* Ra2NpS4 (Pbam): r²SCAN+rVV10 energy above the hull (EAH) 48 meV per atom, atomization energy per atom 5.06 eV per atom, crystal density 6.27 g/cc, formation enthalpy with spin-orbit coupling -2.140 eV per atom
* PtBr2 (R-3m): r²SCAN+rVV10 energy above the hull (EAH) 33 meV per atom, atomization energy per atom 3.29 eV per atom, crystal density 7.28 g/cc, formation enthalpy with spin-orbit coupling -0.234 eV per atom; vs experiment: PtBr2 (phase not stated): cohesive energy = 2.96 eV per atom (heats of formation), density = 6.652 g/cm³, formation enthalpy = -80 kJ/mol (298 K)